Calculated properties

| Formula | Space group | Case | Functional | Electron work function [eV] |
|---|---|---|---|---|
| IrTa₈ | R3̄, No. 148 | (213̄1)-oriented surface | r2SCAN+rVV10 | 3.9 |
| Ga3Te | R-3m | (10-14) surface | PBEsol | 4.3 |
| InAg₆ | R3̄, No. 148 | (145̄0)-oriented surface | r2SCAN | 4.3 |
| PtPdSrAs₂ | P2₁/c, No. 14 | (102̄)-oriented surface | r2SCAN+rVV10 | 4.5 |
| Ca3Pd2Zn9 | Immm | (001) surface | r2SCAN | 3.1 |
| V₂LiN₃ | Cmcm, No. 63 | (001)-oriented surface | r2SCAN | 3.9 |
| TiW8 | I4/mmm | (211) surface | r2SCAN | 4.4 |
| HgTm₂ | Pnma, No. 62 | (010)-oriented surface | r2SCAN+rVV10 | 3.7 |
| MgHfIr2 | Fm-3m | (110) surface | r2SCAN | 4.4 |
| In₂PdSr | Cmcm, No. 63 | (130)-oriented surface | r2SCAN | 3.5 |
| AlMnFe₂ | I4/mmm, No. 139 | (100)-oriented surface | r2SCAN | 4.2 |
| W₂Ti₂C₃ | C2/m, No. 12 | (311̄)-oriented surface | r2SCAN | 3.9 |
| GaCu₂Sc₃ | P3̄m1, No. 164 | (011̄1)-oriented surface | r2SCAN | 3.1 |
| GaAg₂Ca | Pnma, No. 62 | (111)-oriented surface | r2SCAN | 3.6 |
| Au₄Ca₅ | P2₁/c, No. 14 | (102)-oriented surface | r2SCAN+rVV10 | 3.0 |
| Rh₆NbZr | Fm3̄m, No. 225 | (110)-oriented surface | r2SCAN | 4.2 |